Calculated properties

According to PBE0-D3(BJ)/SMD//B3LYP-D4, the reaction of Si(OH)3-NH2 (SiN cluster model) with liquid water to break the Si-N bond (+2 explicit H2O, pure H2O, associative) (remark: this method missed its lab check; ωB97M-V's Si-N barriers are far below those from measured etch rates) has an overall free-energy barrier ΔG‡ (25 °C, largest climb from the reactants or any earlier minimum) of 50.0 kJ/mol and a log10 of the Eyring rate constant per bond (s⁻¹) in pure water at 25 °C of 4.0. At the ωB97M-V/C-PCM//B3LYP-D4 level, H3PO4-mediated hydrolytic cleavage of the Si–Si bond of the silicon model cluster SiH2(SiH3)-SiH3 in water (with 3 extra water molecules treated explicitly, 1 mol L⁻¹ etchant, direct pathway involving no adduct) (remark: this method missed its lab check) shows an overall free-energy barrier ΔG‡ (25 °C, largest climb from the reactants or any earlier minimum) of 151.4 kJ/mol and a decadic logarithm of the Eyring–Polanyi rate per bond in s⁻¹ at 25 °C with etchant at 1 mol dm⁻³ of -13.7. At the DLPNO-CCSD(T)/CBS//B3LYP-D4 plus ωB97M-V/SMD solvation level, Si–F bond cleavage in Si(OH)F2-F by OH⁻ in aqueous solution (associative alternative to the lowest reaction path identified, at 1 M etchant with 3 more explicit waters) (remark: this method missed its lab check) shows an overall free-energy barrier ΔG‡ (25 °C, largest climb from the reactants or any earlier minimum) of 61.2 kJ/mol. At the ωB97M-V/SMD//B3LYP-D4 level, the aqueous cleavage of the Ge-O bond of GeF3-OSiH3 (a cluster model of SiGe's oxide) by water (3 further explicit waters, in pure water, an alternative to the lowest path found, associative path) (remark: this method missed its lab check; rough, as a constrained structure stands in for a saddle) shows an overall free-energy barrier ΔG‡ (25 °C, largest climb from the reactants or any earlier minimum) of 51.1 kJ/mol.